First-principles data

| Compound | Space group | Theory | Result |
|---|---|---|---|
| C10H16N2O4 | P21/c | r2SCAN + SOC | VB spin splitting 0.00 meV; valence-band spin-splitting coefficient α 0.00 eV Å; CB spin splitting 0.00 meV; CB spin-splitting coefficient α 0.00 eV Å |
| thallium uranium chloride (TlUCl6) | C2/m, monoclinic | r2SCAN+rVV10 | number of electrons in occupied 6s states per Tl atom 2.0; DOS-weighted average of E − E_VBM over occupied Tl 6s states -3.64 eV; number of electrons in occupied 6p states per Tl atom 0.6; number of electrons in occupied 6d states per U atom 2.5; number of electrons in occupied 5f states per U atom 2.7; DOS-weighted average of E − E_VBM over occupied U 5f states -1.26 eV |
| Ti2Ni2Al | P4/mbm | r²SCAN | enthalpy of formation -0.5 eV/atom |
| ScIn2F6 | P-1 | r²SCAN | enthalpy of formation -3.1 eV/atom |
| Ca2AgSi2 | C2/m | r²SCAN | distance between nearest silicon atoms 2.36 angstrom; nearest-neighbour Ag–Si distance 2.60 angstrom; nearest-neighbour Ca–Si distance 3.08 angstrom |
| uranium neptunium scandium phosphide (U2Np3ScP6) | C2/m, monoclinic | r²SCAN | abs(m_spin) on U (SOC) 1.99 Bohr magnetons; abs(m_spin) on Np (SOC) 3.37 Bohr magnetons; net spin magnetic moment including spin–orbit interaction 15.97 μB per formula unit |
| Ca3AgO4 | Cmmm | r²SCAN | conduction-band effective mass along b 2.5 m₀; electron effective mass along [100] 3.5 m₀; electron effective mass along c 5.0 m₀ |
| W3Ru | Pm-3n | r²SCAN | number of electrons in occupied 5d states per W atom 4.9; W 5d-band center vs. E_F (occupied states) -3.20 eV; number of electrons in occupied 4d states per Ru atom 7.2; Ru 4d-band center vs. E_F (occupied states) -3.39 eV |